DFT results

ZrCuGe (Pnma) (r2SCAN structure, axes b < a < c) was studied in PBEsol + Boltzmann transport with a constant relaxation time (remark: the same calculation in r2SCAN missed its lab check on Hall coefficients for a constant mean free path), where its low-field ordinary Hall constant at 295 K for a field applied along the a direction (positive if hole-like) equals 4.11 ×10⁻¹⁰ m³/C, its low-field Hall coefficient R0 for H ∥ b at T = 295 K equals 3.72 ×10⁻¹⁰ m³/C, its normal Hall coefficient at 295 K in a weak magnetic field parallel to c (negative for n-type conduction) equals 2.90 ×10⁻¹⁰ m³/C and its low-field ordinary Hall constant at 295 K, averaged over field directions (positive if hole-like) equals 3.58 ×10⁻¹⁰ m³/C.
Within HSE06 + Boltzmann transport with a constant relaxation time, Ir3Y5 (P63/mcm) (cell and coordinates from the r²SCAN meta-GGA) (remark: the same calculation in r2SCAN missed its lab check on Hall coefficients for a constant mean free path; the structure isn't fully relaxed; the mean Hall coefficient's sign depends on the scattering that is assumed) is found to have a low-field ordinary Hall constant at 295 K for a field applied along the a direction (positive if hole-like) of 0.977 ×10⁻¹⁰ m³/C, a normal Hall coefficient at 295 K in a weak magnetic field parallel to c (negative for n-type conduction) of -2.14 ×10⁻¹⁰ m³/C and a low-field ordinary Hall constant at 295 K, averaged over field directions (positive if hole-like) of -0.063 ×10⁻¹⁰ m³/C.
AuHf (P4/nmm) (cell and coordinates from the r²SCAN meta-GGA) was studied in r2SCAN+SOC + Boltzmann transport with a constant mean free path (remark: the same calculation in r2SCAN missed its lab check; a component's sign depends on the scattering that is assumed), where its low-field ordinary Hall constant at 295 K for a field applied along the a direction (positive if hole-like) equals 0.945 ×10⁻¹⁰ m³/C, its normal Hall coefficient at 295 K in a weak magnetic field parallel to c (negative for n-type conduction) equals 1.22 ×10⁻¹⁰ m³/C and its low-field ordinary Hall constant at 295 K, averaged over field directions (positive if hole-like) equals 1.04 ×10⁻¹⁰ m³/C.
MgPt5As (P4/mmm) (r2SCAN structure) was studied in r2SCAN + Boltzmann transport with a constant mean free path (remark: this method missed its lab check), where its low-field ordinary Hall constant at 295 K for a field applied along the a direction (positive if hole-like) equals 5.21 ×10⁻¹⁰ m³/C, its normal Hall coefficient at 295 K in a weak magnetic field parallel to c (negative for n-type conduction) equals 2.46 ×10⁻¹⁰ m³/C and its low-field ordinary Hall constant at 295 K, averaged over field directions (positive if hole-like) equals 4.29 ×10⁻¹⁰ m³/C.
Within r2SCAN + Boltzmann transport with a constant relaxation time, filled skutterudite Fe4LaP12 (cell and coordinates from the r²SCAN meta-GGA) (remark: this method missed its lab check on Hall coefficients for a constant mean free path) is found to have a low-field Hall coefficient R0 at T = 295 K of 10.8 ×10⁻¹⁰ m³/C.
Within PBEsol + Boltzmann transport with a constant relaxation time, Pd3Li2B (P4332) (cell and coordinates from the r²SCAN meta-GGA) (remark: the same calculation in r2SCAN missed its lab check on Hall coefficients for a constant mean free path) is found to have a low-field Hall coefficient R0 at T = 295 K of -15.2 ×10⁻¹⁰ m³/C.
Al2Ti5C3 MAX phase (cell and coordinates from the r²SCAN meta-GGA) was studied in HSE06 + Boltzmann transport with a constant relaxation time (remark: the same calculation in r2SCAN missed its lab check on Hall coefficients for a constant mean free path; so anisotropic that a polycrystal's value can lie far from the mean), where its low-field ordinary Hall constant at 295 K for a field applied along the a direction (positive if hole-like) equals -6.18 ×10⁻¹⁰ m³/C, its normal Hall coefficient at 295 K in a weak magnetic field parallel to c (negative for n-type conduction) equals 1.91 ×10⁻¹⁰ m³/C and its low-field ordinary Hall constant at 295 K, averaged over field directions (positive if hole-like) equals -3.48 ×10⁻¹⁰ m³/C.
Within LAK + Boltzmann transport with a constant relaxation time, L12 Ni3Ge (Pm-3m) (r2SCAN structure) (remark: the same calculation in r2SCAN missed its lab check on Hall coefficients for a constant mean free path; the mean Hall coefficient's sign depends on the scattering that is assumed) is found to have a low-field Hall coefficient R0 at T = 295 K of -7.35 ×10⁻¹⁰ m³/C.